Task: estimate the DFT-PBEsol result for the (11-20) surface of chromium gold gallium carbide (Cr4AuGaC2) (space group No. 187) (4.3 Å film).
Answer: D(E) averaged from about 0.2 eV below to about 0.2 eV above E_F 0.867 states/eV per atom, spin polarisation near the Fermi level 21.73 % and maximum spin magnetic moment on a single atom 0.870 Bohr magnetons

Task: estimate the WC result for the (110) surface of titanium vanadium oxide (TiVO4) (space group No. 20) (9.2 Å film).
Answer: D(E) averaged from about 0.2 eV below to about 0.2 eV above E_F 0.305 states/eV per atom, spin polarisation near the Fermi level 98.66 % and maximum spin magnetic moment on a single atom 1.547 Bohr magnetons

Q: What does DFT-r2SCAN give for rock-salt InAs?
A: The D(E) averaged from about 0.2 eV below to about 0.2 eV above E_F is 0.543 states/eV per atom and the average v_F is 7.956 10⁵ m/s.

Q: What does DFT-PBEsol give for the (100) surface of Nb2W2Mo3 (space group C2/m) (5.0 Å film)?
A: The D(E) averaged from about 0.2 eV below to about 0.2 eV above E_F is 1.244 states/eV per atom.

Task: estimate the optB86b-vdW result for zirconium titanium nitride (ZrTiN) (space group No. 59).
Answer: D(E) averaged from about 0.2 eV below to about 0.2 eV above E_F 0.777 states/eV per atom

Task: estimate the HSEsol result for the (110) surface of Mg5Hf3 (space group P4/mmm) (4.4 Å film).
Answer: D(E) averaged from about 0.2 eV below to about 0.2 eV above E_F 0.621 states/eV per atom

Q: What does WC give for Sc4Co2Au (space group R-3m)?
A: The D(E) averaged from about 0.2 eV below to about 0.2 eV above E_F is 0.567 states/eV per atom.

Q: What does MS0 give for a slab cut parallel to the (100) plane of titanium tantalum silicide (TiTaSi) (about 11 Å thick (on the ordered crystal's own axes))?
A: The D(E) averaged from about 0.2 eV below to about 0.2 eV above E_F is 0.749 states/eV per atom.

Task: estimate the DFT-PBEsol result for a slab cut parallel to the (101) plane of intermetallic Rh5Al (about 11 Å thick ({331} on the underlying cubic axes), with Ir for the outermost Rh).
Answer: D(E) averaged from about 0.2 eV below to about 0.2 eV above E_F 1.205 states/eV per atom

Task: estimate the DFT-r2SCAN result for the (100) surface of Ir3Zn7 (space group C2/m) (13.3 Å film).
Answer: D(E) averaged from about 0.2 eV below to about 0.2 eV above E_F 0.304 states/eV per atom

Task: estimate the DFT-r2SCAN result for the (111) surface of manganese rhodium boride (Mn2Rh6B) (space group No. 225) (4.5 Å film).
Answer: D(E) averaged from about 0.2 eV below to about 0.2 eV above E_F 1.214 states/eV per atom, spin polarisation near the Fermi level 3.61 % and maximum spin magnetic moment on a single atom 4.274 Bohr magnetons

Task: estimate the vdW-DF2 result for the Zr4C2SbS (11-20) surface (space group No. 187) (6.8 Å film).
Answer: D(E) averaged from about 0.2 eV below to about 0.2 eV above E_F 0.567 states/eV per atom

Q: What does DFT-PBEsol give for a slab cut parallel to the (100) plane of intermetallic Zr2PdNi2 (about 10 Å thick (on the ordered crystal's own axes), with Fe for the outermost Ni)?
A: The D(E) averaged from about 0.2 eV below to about 0.2 eV above E_F is 1.006 states/eV per atom, the spin polarisation near the Fermi level is -20.03 % and the maximum spin magnetic moment on a single atom is 1.988 Bohr magnetons.

Q: What does SCAN+rVV10 give for tantalum carbide (Ta3C2) (space group No. 166)?
A: The D(E) averaged from about 0.2 eV below to about 0.2 eV above E_F is 0.275 states/eV per atom.

Q: What does BEEF-vdW give for a slab cut parallel to the (110) plane of intermetallic PtAg (about 8 Å thick ({100} on the underlying cubic axes), with Au for the outermost Ag)?
A: The D(E) averaged from about 0.2 eV below to about 0.2 eV above E_F is 0.737 states/eV per atom.

Q: What does r2SCAN+SOC give for the intermetallic Zr3Ga5 (100) surface (space group No. 63) (8.8 Å film)?
A: The D(E) averaged from about 0.2 eV below to about 0.2 eV above E_F is 0.493 states/eV per atom.

Task: estimate the DFT-PBEsol result for a slab cut parallel to the (110) plane of platinum germanide (PtGe2) (about 11 Å thick, with Pd for the outermost Pt).
Answer: D(E) averaged from about 0.2 eV below to about 0.2 eV above E_F 0.359 states/eV per atom

Task: estimate the DFT-PBEsol result for the intermetallic CaIrGaAl (11-20) surface (space group No. 160) (12.8 Å film).
Answer: D(E) averaged from about 0.2 eV below to about 0.2 eV above E_F 0.488 states/eV per atom

Task: estimate the DFT (LDA) result for intermetallic Ru5Pt4 (space group No. 139).
Answer: D(E) averaged from about 0.2 eV below to about 0.2 eV above E_F 0.899 states/eV per atom

Task: estimate the BLYP result for a slab cut parallel to the (101) plane of intermetallic Y3Rh2Sn (about 10 Å thick (on the ordered crystal's own axes)).
Answer: D(E) averaged from about 0.2 eV below to about 0.2 eV above E_F 0.619 states/eV per atom

Task: estimate the DFT-PBEsol result for intermetallic V3Cr2 (space group No. 139).
Answer: D(E) averaged from about 0.2 eV below to about 0.2 eV above E_F 1.150 states/eV per atom, G_Hill 37.94 GPa, E_VRH 107.8 GPa, c11 374.8 GPa, c12 151.7 GPa and c13 158.1 GPa

Q: What does N12 give for cesium copper arsenide (CsCuAs) (space group No. 12)?
A: The D(E) averaged from about 0.2 eV below to about 0.2 eV above E_F is 0.702 states/eV per atom.

Task: estimate the DFT-r2SCAN result for the (100) surface of rhodium zinc antimonide (Rh4Zn3Sb) (space group No. 139) (6.5 Å film).
Answer: D(E) averaged from about 0.2 eV below to about 0.2 eV above E_F 0.548 states/eV per atom

Task: estimate the DFT (LDA) result for the intermetallic Pd2CuAl3 (11-20) surface (space group No. 164) (4.3 Å film).
Answer: D(E) averaged from about 0.2 eV below to about 0.2 eV above E_F 0.336 states/eV per atom